SevenNet-l3i5 (machine-learned potential) predicts that the (100) CuDyAs2 surface in P4/nmm (3.9 Å slab) has a specific surface energy of 0.9 J/m².